At the HSE06-D3(BJ)//r2SCAN+rVV10 level, the reaction O-H* + TiF4 → O-TiF3* + HF (first ligand exchange) on hydroxylated α-Al₂O₃(0001) slab carrying 15.3 bridging OH groups per square nanometre (1.37 nm² cell) shows a calculated electronic gap of the thin slab model with its surface states prior to the reaction step of 5.65 eV, a highest occupied orbital energy E_HOMO of the unreacted slab (vacuum level at zero) of -6.33 eV, a slab LUMO energy relative to vacuum before the reaction step of -0.68 eV, a calculated band gap Eg of the thin slab with surface states at the transition-state geometry of 5.03 eV, a calculated HOMO–LUMO gap of the thin slab after reaction (including surface states, any gaseous by-product removed) of 5.34 eV and a highest occupied level of the slab relative to the vacuum level after the reaction and removal of any gaseous product of -7.58 eV. At the HSE06-D3(BJ)//r2SCAN+rVV10 level, the etch step (*O)3SiF + HF(g) + NH3(g) → (*O)2SiF2 + *OH + NH3(g) (HF breaking the Si-O back bond, with NH3 as the proton's relay) on α-quartz SiO₂(101̄0) with 7.6 vicinal silanols per 100 Å² (1.31 nm² cell) (remark: the reference surface relaxed to a lower form) shows a calculated thin-slab bandgap (before the etch step, surface states included) of 7.34 eV, a slab valence band maximum (VBM) including surface states, relative to vacuum, before reaction of -9.11 eV, a lowest unoccupied level of the slab relative to the vacuum level before reaction of -1.77 eV, a calculated electronic gap of the thin product slab (surface states included, no gas-phase products present) of 7.25 eV, a highest occupied energy level of the slab relative to vacuum after the reaction step and removal of any gaseous product of -9.26 eV and a vacuum-aligned lowest unoccupied level of the product slab, free of gaseous products of -2.01 eV. At the HSE06-D3(BJ)//r2SCAN+rVV10 level, the reaction N-H* + N-Al(NH2)2* → (N)2Al(NH2)* + NH3 (condensation; following N-H* + AlMe3 → N-AlMe2* + CH4 and then N-AlMe2* + NH3 → N-AlMe(NH2)* + CH4 and then N-AlMe(NH2)* + NH3 → N-Al(NH2)2* + CH4; the grafted Al is bonded to one N and two NH2 of the surface) on β-Si₃N₄(0001) slab with 6.0 NH₂ and 6.0 NH surface sites per nm² (1.50 nm² cell) shows a calculated electronic gap of the thin slab model with its surface states prior to the reaction step of 4.17 eV, a highest occupied orbital energy E_HOMO of the unreacted slab (vacuum level at zero) of -5.02 eV, a slab LUMO energy relative to vacuum before the reaction step of -0.85 eV, a calculated band gap Eg of the thin slab with surface states at the transition-state geometry of 3.91 eV, a calculated HOMO–LUMO gap of the thin slab after reaction (including surface states, any gaseous by-product removed) of 3.94 eV and a highest occupied level of the slab relative to the vacuum level after the reaction and removal of any gaseous product of -4.76 eV. At the r2SCAN+rVV10 level, the etch step (*Ge)3GeH + F2(g) → (*Ge)2GeHF + *GeF (F2 breaking the Ge-Ge back bond) on Ge(111) with a monolayer of H (one on each outermost Ge atom) (1.25 nm² cell) (remark: its k-points omit Γ, so the gap may be too wide) shows a calculated thin-slab bandgap (before the etch step, surface states included) of 1.49 eV and a calculated electronic gap of the thin product slab (surface states included, no gas-phase products present) of 1.60 eV. According to r2SCAN+rVV10, the reaction Si(SiH3)4(g) → Si(SiH3)3* + SiH3* (dissociative adsorption) at the two atoms of one dimer (bare Si and bare Si) on 2×1-reconstructed Si(001) with all other surface sites terminated by H (2.36 nm² cell) (remark: its k-points omit Γ, so the gap may be too wide) has a calculated electronic gap of the thin slab model with its surface states prior to the reaction step of 1.17 eV, a calculated band gap Eg of the thin slab with surface states at the transition-state geometry of 0.87 eV and a calculated post-reaction bandgap of the thin slab with surface states included and the products still adsorbed of 1.97 eV. According to HSE06-D3(BJ)//r2SCAN+rVV10, the reaction SiHCl* → SiH* + Cl* (decomposition of an adsorbed fragment; the group's Cl moves to a surface Ge atom that is two bonds from its site) bridging the two atoms of one dimer (Ge and Ge) on Ge/Si(001)-2×1 with its top layer made of Ge and nothing else adsorbed (2.36 nm² cell) (remark: its k-points omit Γ, so the gap may be too wide) has a calculated electronic gap of the thin slab model with its surface states prior to the reaction step of 1.07 eV, a highest occupied orbital energy E_HOMO of the unreacted slab (vacuum level at zero) of -5.27 eV and a slab LUMO energy relative to vacuum before the reaction step of -4.20 eV.